{"compound": "C9H11ClN2O", "space_group": "P-1", "method": "r²SCAN+rVV10 shifted to the HSE06 gap", "refractive index n at 8° from [100] (λ = 589 nm)": 1.55, "refractive index for 589 nm light polarised at an angle of 32° to the b-axis": 1.85, "refractive index (589 nm, 49° from c)": 2.08}
{"compound": "Mg3 N1 P1", "space_group": "Pnma", "method": "r²SCAN shifted to the HSE06 gap", "index of refraction along a at a wavelength of 589 nm": 2.98, "RI at 589 nm (along b)": 2.97, "refractive index along the c axis at 589 nm": 2.96}
{"compound": "Bi1 Cu1 Mg1 S3", "space_group": "P2_1/m", "method": "r²SCAN shifted to the HSE06 gap + SOC", "refractive index along a* (λ = 589 nm)": 3.47, "RI at 589 nm (along b)": 3.61, "refractive index along the c axis at 589 nm": 5.08}
{"compound": "Po1 Rb1", "space_group": "Pbam", "method": "r²SCAN+rVV10 shifted to the HSE06 gap", "index of refraction along a at a wavelength of 589 nm": 2.47, "RI at 589 nm (along b)": 3.36, "refractive index along the c axis at 589 nm": 2.28}
{"compound": "O7 Ra1 U2", "space_group": "I4_1/amd", "method": "r²SCAN shifted to the HSE06 gap", "n(E ⊥ c) at 589 nm": 2.17, "refractive index along the c axis at 589 nm": 1.90}
{"compound": "Hg2 Mg2 O6 Ru1", "space_group": "C2/m", "method": "r²SCAN shifted to the HSE06 gap", "RI at 589 nm (along b)": 2.17, "refractive index n at 10° from [100] (λ = 589 nm)": 2.27, "refractive index (589 nm, 18° from c)": 2.69}
{"compound": "B2 Ca1 S4", "space_group": "R-3", "method": "r²SCAN shifted to the HSE06 gap", "n(E ⊥ c) at 589 nm": 2.41, "refractive index along the c axis at 589 nm": 1.97}
{"compound": "CsCuNpSe3", "space_group": "Cmcm", "method": "r²SCAN+rVV10 shifted to the HSE06 gap", "index of refraction along a at a wavelength of 589 nm": 3.14, "RI at 589 nm (along b)": 2.47, "refractive index along the c axis at 589 nm": 3.15}
{"compound": "B4 Ce1 Fe3 O12", "space_group": "R32", "method": "r²SCAN+U shifted to the HSE06 gap", "n(E ⊥ c) at 589 nm": 2.00, "refractive index along the c axis at 589 nm": 1.96}
{"compound": "K2HgUCl6", "space_group": "R3", "method": "r²SCAN+U shifted to the HSE06 gap", "n(E ⊥ c) at 589 nm": 1.66, "refractive index along the c axis at 589 nm": 1.67}
{"compound": "As2 Au2 K3 Rb1", "space_group": "Pm", "method": "r²SCAN+rVV10 shifted to the HSE06 gap", "refractive index n at 37° from [100] (λ = 589 nm)": 2.77, "refractive index (589 nm, 53° from c)": 3.52, "RI at 589 nm (along b)": 3.73}
{"compound": "(H3O)Al(H5O2)F5·2H2O", "space_group": "Pc", "method": "r²SCAN+rVV10 shifted to the HSE06 gap", "RI at 589 nm (along b)": 1.39, "refractive index (589 nm, nearly ⊥ bc plane)": 1.41, "refractive index (589 nm, 8° from c)": 1.43}
{"compound": "Li4HP5O15", "space_group": "P-1", "method": "r²SCAN shifted to the HSE06 gap", "refractive index (589 nm, 44° from c)": 1.59, "refractive index (589 nm, 48° from c)": 1.60, "refractive index n at 46° from [100] (λ = 589 nm)": 1.61}
{"compound": "Sn2P2S6", "space_group": "P21/c", "method": "r²SCAN shifted to the HSE06 gap", "RI at 589 nm (along b)": 2.86, "refractive index (589 nm, 17° from c)": 2.95, "refractive index n at 17° from [100] (λ = 589 nm)": 3.04, "lab value": "Sn2P2S6 (Pc): refractive index 2.8 (single crystal, at 1313 nm)"}
{"compound": "Ba4 Br1 Cl1 N2", "space_group": "R-3m", "method": "r²SCAN+rVV10 shifted to the HSE06 gap", "n(E ⊥ c) at 589 nm": 2.37, "refractive index along the c axis at 589 nm": 2.36}
{"compound": "Nd4 O11 Re2", "space_group": "P4_2/n", "method": "r²SCAN shifted to the HSE06 gap", "n(E ⊥ c) at 589 nm": 2.57, "refractive index along the c axis at 589 nm": 2.36}
{"compound": "Cl4 Cu1 In1", "space_group": "I-4", "method": "r²SCAN+rVV10 shifted to the HSE06 gap", "n(E ⊥ c) at 589 nm": 1.88, "refractive index along the c axis at 589 nm": 1.93}
{"compound": "C11H10N2O2", "space_group": "Cc", "method": "r²SCAN+rVV10 shifted to the HSE06 gap", "refractive index (589 nm, 45° from c)": 1.70, "refractive index n at 13° from [100] (λ = 589 nm)": 1.80, "RI at 589 nm (along b)": 1.85}
{"compound": "RbAg2Hg2F7", "space_group": "Immm", "method": "r²SCAN shifted to the HSE06 gap", "index of refraction along a at a wavelength of 589 nm": 1.83, "RI at 589 nm (along b)": 1.77, "refractive index along the c axis at 589 nm": 1.75}
{"compound": "Au1 Mn1 O3", "space_group": "P2_1/m", "method": "r²SCAN+U shifted to the HSE06 gap", "refractive index n at 41° from [100] (λ = 589 nm)": 2.19, "refractive index (589 nm, 48° from c)": 2.60, "RI at 589 nm (along b)": 2.61}
{"compound": "Fr1 N1 O2", "space_group": "P3_121", "method": "r²SCAN shifted to the HSE06 gap", "n(E ⊥ c) at 589 nm": 1.61, "refractive index along the c axis at 589 nm": 1.73}
{"compound": "F7 Tl3 U1", "space_group": "Cm", "method": "r²SCAN+U shifted to the HSE06 gap", "refractive index (589 nm, nearly ⊥ bc plane)": 1.73, "refractive index for 589 nm light polarised at an angle of 12° to the b-axis": 1.76, "refractive index (589 nm, 12° from c)": 1.78}
{"compound": "S1 Te4 Zn5", "space_group": "Imm2", "method": "r²SCAN+rVV10 shifted to the HSE06 gap", "index of refraction along a at a wavelength of 589 nm": 2.93, "RI at 589 nm (along b)": 2.95, "refractive index along the c axis at 589 nm": 2.94}
{"compound": "Au1 In1 S2", "space_group": "Ibam", "method": "r²SCAN+rVV10 shifted to the HSE06 gap", "index of refraction along a at a wavelength of 589 nm": 2.81, "RI at 589 nm (along b)": 2.60, "refractive index along the c axis at 589 nm": 2.77}